With HSEsol, we obtain for the (101) surface plane of Ag9Cu [P4/mmm] (8.5 Å film) a vacuum work function of 4.15 eV. Calculations on the (110) surface plane of Y2ScZn [P4mm] (12.1 Å film) with PBEsol yield a vacuum work function of 3.18 eV. Calculations on the (10-10) surface plane of SrMg2Ag2Sn2 [R-3m] (5.4 Å film) with LDA yield a vacuum work function of 2.96 eV. Calculations on a thin film exposing the (110) face of TaPt5 (about 14 Å thick ({311} on the underlying cubic axes), with Ni for the outermost Pt) with HSE06 yield a vacuum work function of 4.87 eV. With PBEsol, we obtain for the (001) surface plane of MoCoGe [Pnma] (13.9 Å film) a vacuum work function of 4.46 eV. Calculations on the (100) surface plane of FeCu8 [I4/mmm] (7.6 Å film) with EV93 (remark: not the ground state) yield a vacuum work function of 3.90 eV. Calculations on the (100) surface plane of CrB-type ScSi [Cmcm] (7.9 Å film) with PBEsol yield a vacuum work function of 4.00 eV. With HSE06, we obtain for the (001) surface plane of IrCu [P4/nmm] (14.0 Å film) a vacuum work function of 5.80 eV. Calculations on the (100) surface of CaPd2PAs [I4mm] (6.3 Å film) with r²SCAN yield a vacuum work function of 3.99 eV. Calculations on the (100) surface plane of Ba2Au2Sn [Immm] (9.5 Å film) with PBEsol yield a vacuum work function of 2.87 eV. With HISS, we obtain for the (001) surface of HfNb2Sb [Cmcm] (5.3 Å film) a vacuum work function of 3.77 eV. Calculations on the (110) surface plane of Zr2Ni2In [Cmmm] (3.8 Å film) with r²SCAN yield a vacuum work function of 3.60 eV. Calculations on the (10-10) surface of Mg6PtGa2 [P-62m] (6.7 Å film) with HSE06 yield a vacuum work function of 4.08 eV. Calculations on the (0001) surface plane of MnFe4 [R-3m] (4.0 Å film) with WC yield a vacuum work function of 3.62 eV. With PBEsol, we obtain for the (010) surface plane of Ti2Te3 [C2/m] (5.6 Å film) a vacuum work function of 4.47 eV. With LDA, we obtain for a thin film exposing the (0001) face of Rh2Ni3 (about 10 Å thick ({111} on the underlying cubic axes), with Cu for the outermost Ni) a vacuum work function of 5.34 eV. With PBEsol, we obtain for the (100) surface of NbW2 [Cmmm] (8.0 Å film) a vacuum work function of 4.19 eV. With r²SCAN, we obtain for the (11-20) surface of MgCu2In [P63/mmc] (10.9 Å film) a vacuum work function of 4.51 eV. Calculations on the (001) surface plane of Ir2Rh [Immm] (4.0 Å film) with r²SCAN yield a vacuum work function of 4.85 eV. Calculations on the (101) surface of Sc5Ru4In [P4/mmm] (9.4 Å film) with HSE06 yield a vacuum work function of 3.61 eV. With AM05, we obtain for the (110) surface plane of Pt4AuCu [P4/mmm] (9.8 Å film) a vacuum work function of 5.40 eV. With r²SCAN, we obtain for the (001) surface plane of MgYGe [I4/mmm] (7.6 Å film) (remark: doubtful) a vacuum work function of 2.82 eV. With HISS, we obtain for the (100) surface plane of Sc5In2Al [I4/mmm] (11.1 Å film) a vacuum work function of 3.70 eV. Calculations on the (100) surface plane of Pd4Au5 [I4/mmm] (8.5 Å film) with r²SCAN yield a vacuum work function of 4.96 eV.